Computed values

| formula | case | method | lowest Hirshfeld spin population on one trifluorophosphine ligand | highest Hirshfeld spin population on one trifluorophosphine ligand |
|---|---|---|---|---|
| gaseous RhH(PF3)4⁻ | doublet, anion of: hydridotetrakis(trifluorophosphine)rhodium | ωB97X-D3(BJ) | 0.03 | 0.44 |